Computed values

Calculations on B7NP6 [R3, no. 146] with GGA-PBEsol yield a static dielectric constant κ of 9.6.
In experiments on WS2 (R3m), the smallest direct gap is 2.06 eV (3R, 77 K, A exciton transition energy, exciton binding not added). Calculations on 3R-WS2 [R3m, no. 160] with HSEsol yield a calculated direct band gap of 2.320 eV.
With r2SCAN+D3(BJ), we obtain for MoHfS3Te [P3m1, no. 156] (at 1 GPa) a relative change in volume ΔV/V0 of -2.416 %.
With PBE0, we obtain for ordered Rb0.5Na0.5AuSe0.5S0.5 [Amm2, no. 38] a maximum zone-centre vibrational frequency of the computational cell of 337.9 1/cm.
Calculations on CaAuSb [F-43m, no. 216] with r²SCAN yield a density of states within about 0.4 eV of the Fermi energy of 0.073 states/eV per atom and a maximum zone-centre vibrational frequency of the computational cell of 205.4 1/cm.
With PET-OMAD-S (machine-learned potential), we obtain for CaF2-type Al2Pt (-3.6% uniaxial strain along [001], other dimensions held) a ΔE vs. the undeformed cell of 13.10 meV/atom and an axial stress under uniaxial loading (tensile positive) of -6.850 GPa.
Calculations on Cu3Au-type Pt3Zr (+1.5% biaxial strain in the (001) plane) with EAM (force field) yield a minimum optical phonon frequency ω_min at the Γ point (imaginary modes negative) of 61.63 1/cm.
Calculations on LiY5S8 [I-4, no. 82] with GGA-PBEsol yield a formation energy per atom of -2.10 eV atom⁻¹.
With HSE06+D3, we obtain for CClN [Pmmn, no. 59] (at 1.5 GPa) a calculated direct band gap of 7.442 eV.
With r²SCAN, we obtain for AgYOS [R-3m, no. 166] (remark: without LO-TO splitting) a highest Γ-point phonon frequency of 488 1/cm.
With SevenNet-l3i5+D3(BJ) (machine-learned potential), we obtain for Zn2SnSiO6 [R3] a VRH shear modulus G of 96.94 GPa, an E_Hill of 251.5 GPa, a stiffness matrix element C11 of 376.7 GPa, a stiffness matrix element C12 of 167.8 GPa, a stiffness matrix element C13 of 128.8 GPa and a stiffness matrix element C33 of 284.4 GPa.
Calculations on Hf3SSe4Te [P3m1, no. 156] (+1% uniaxial strain along [11-20]) with r2SCAN+D3(BJ) (remark: without LO-TO splitting) yield a highest Γ-point phonon frequency of 296 1/cm.
With rVV10, we obtain for AlGaZn2Ca [C2, no. 5] a density of states within about 0.4 eV of the Fermi energy of 0.345 states/eV per atom.
With GGA-PBEsol, we obtain for InAl3Sb4 [P3m1] a minimum optical phonon frequency ω_min at the Γ point (imaginary modes negative) of 31.19 1/cm.
Calculations on Sc2WB6 [P6/mmm] with r²SCAN yield an intrinsic resistivity at 300 K of 12.8 uOhm cm.
With r²SCAN, we obtain for ordered GeSe0.75S0.25 [Cm, no. 8] an effective mass of electrons of 0.28 m_e.
With r²SCAN, we obtain for MgCu2GeTe4 [I-4, no. 82] a mean atomic volume of 28.5 Å3/atom.
With r²SCAN, we obtain for Ga5AgTe8 [P-42m, no. 111] a calculated direct band gap of 0.682 eV.
With GGA-PBEsol, we obtain for CaCo2SiGa [I4mm] (remark: without LO-TO splitting) a highest Γ-point phonon frequency of 416 1/cm.
With vdW-DF-cx, we obtain for In2ScBa [P4/mmm, no. 123] (on the lattice of BaYIn2) a density of states within about 0.2 eV of the Fermi energy of 0.831 states/eV per atom and an average electron speed at the Fermi level of 3.769 10⁵ m/s.
Calculations on HgB2C8P8 [P-3m1] with HSE06+D3(BJ) (remark: doubtful) yield a reciprocal of the direction-averaged inverse hole effective mass of 1.899 m_e.
Calculations on KAuC2 [P42/mmc] with HSE06 yield a calculated bandgap energy of 2.98 eV.
With r²SCAN, we obtain for Tl2YLaS4 [P2/m, no. 10] (+1.6% biaxial strain in the (001) plane) a ΔE vs. the undeformed cell of 3.839 meV/atom and a half-trace of the in-plane stress tensor (compression negative) of 1.360 GPa.
Calculations on TiK2TeO6 [Fm-3m, no. 225] (on the lattice of K2HfTeO6) with LDA+U (remark: without LO-TO splitting) yield a highest Γ-point phonon frequency of 739 1/cm.
Calculations on Hf2La4Ca2ON [I4/mmm, no. 139] with HSE06 yield a calculated bandgap energy of 0.00 eV.
With r²SCAN, we obtain for Y3GaO6 [Cmc21] (remark: without LO-TO splitting) a highest Γ-point phonon frequency of 676 1/cm.
With OFR2, we obtain for ZnNiRuTa [F-43m, no. 216] a formation energy per atom of -0.25 eV atom⁻¹.
When unstrained GaAs0.5Sb0.5 (alloy, F-43m) is measured, the band gap is 0.81 eV. With LDA, we obtain for ordered GaAs0.5Sb0.5 [P3m1, no. 156] (+2.4% uniaxial strain along [11-20]) a calculated bandgap energy of 0.00 eV.
With PBEsol on HSE06 bands with spin–orbit coupling, we obtain for ordered Si0.5Ge0.5 [Imm2, no. 44] (at 1 GPa) (remark: doubtful) an electron mobility (directional average, 300 K) of 4793 cm²/Vs and a hole mobility μh at 300 K (averaged over directions) of 1769 cm²/Vs.
Calculations on Ag2ZnPbS4 [I-4] (-0.5% biaxial strain in the (001) plane) with HSE06 yield a calculated direct band gap of 0.807 eV, a ΔE vs. the undeformed cell of 0.192 meV/atom and a half-trace of the in-plane stress tensor (compression negative) of -0.255 GPa.
With SevenNet-l3i5 (machine-learned potential), we obtain for TaCoGe [P63mc] a formation energy per atom of -0.36 eV atom⁻¹.
Measurements on TiS3 (P21/m) find a highest zone-centre phonon of 559 cm⁻¹ (Ag diatomic S-S stretch, Raman). With r2SCAN+D3(BJ), we obtain for TiS3 [Cmcm, no. 63] (remark: without LO-TO splitting) a highest Γ-point phonon frequency of 572 1/cm.